DFT results

## ordered In0.5Al0.5 [P2_1/m], cell parameters taken from InSn
PBEsol results
mean distance to the nearest neighbour: 3.024 Å
mean distance from the Al site to its 12 nearest neighbours: 3.290 Å

## BaSr2ZrAl2O9 [P-3m1], (0001)-plane biaxial strain: +1%, cell clamped out of plane
r2SCAN results
mean distance to the nearest neighbour: 2.105 Å
shortest distance from Zr to its first shell of neighbours: 2.085 Å
longest distance from Zr to its first shell of neighbours: 2.085 Å

## CsKS [R-3m], cell parameters taken from CsRbS
PBEsol results
mean distance to the nearest neighbour: 3.244 Å
mean distance from the K site to its 4 nearest neighbours: 3.304 Å

## Cu2CdPbS2Se2 [C2], +3.6% shear, axes [010] and [100]
r2SCAN results
mean distance to the nearest neighbour: 2.395 Å
shortest distance from Se to its first shell of neighbours: 2.439 Å
longest distance from Se to its first shell of neighbours: 2.709 Å

## rock salt CdSe, (110)-plane biaxial strain: +2.4%, cell clamped out of plane
r2SCAN results
mean distance to the nearest neighbour: 2.877 Å
shortest distance from Cd to its first shell of neighbours: 2.877 Å
longest distance from Cd to its first shell of neighbours: 2.911 Å

## VMnIrNi [Pmmm], uniaxially strained by +2% along [100], zero transverse strain
r2SCAN results
remark: doubtful
mean distance to the nearest neighbour: 2.616 Å
shortest distance from Ir to its first shell of neighbours: 2.616 Å
longest distance from Ir to its first shell of neighbours: 2.671 Å

## BaAgAuF6 [C2], +2.25% shear, axes [001] and [010]
r2SCAN results
mean distance to the nearest neighbour: 2.092 Å
shortest distance from Ag to its first shell of neighbours: 2.148 Å
longest distance from Ag to its first shell of neighbours: 2.403 Å

## LaRhP [I4_1md], uniaxially strained by -2.4% along [110], zero transverse strain
r2SCAN results
mean distance to the nearest neighbour: 2.609 Å
shortest distance from P to its first shell of neighbours: 2.373 Å
longest distance from P to its first shell of neighbours: 2.390 Å

## Rb2PtSe2 [Immm], +3.6% biaxial strain in the (100) plane, other dimensions held
r2SCAN results
mean distance to the nearest neighbour: 2.930 Å
shortest distance from Pt to its first shell of neighbours: 2.506 Å
longest distance from Pt to its first shell of neighbours: 2.506 Å

## ordered Zr1.5Ti0.5VC3 [P3m1], cell parameters taken from Ta3TiV2C6
r2SCAN results
mean distance to the nearest neighbour: 2.160 Å
mean distance from the Zr site to its 6 nearest neighbours: 2.242 Å

## V2B3 [Cmcm], uniaxially strained by +3% along [100], zero transverse strain
r2SCAN results
mean distance to the nearest neighbour: 1.950 Å
shortest distance from V to its first shell of neighbours: 2.226 Å
longest distance from V to its first shell of neighbours: 2.386 Å

## Hf2N2S [Immm], on the lattice of Hf2N2Se
r2SCAN results
mean distance to the nearest neighbour: 2.253 Å
mean distance from the S site to its 4 nearest neighbours: 2.732 Å